First-principles data

gaseous Pt(CO)2(PMe3)⁺, doublet, cation of: dicarbonyl(trimethylphosphine)platinum by ωB97X-D3(BJ) → central atom–ligand distance d(Pt–C) 1.957 Å, d(Pt–P) 2.301 Å, C–Pt–C angle 165 deg, smallest C–Pt–P bond angle 96 deg, θ_max(C–Pt–P) 99 deg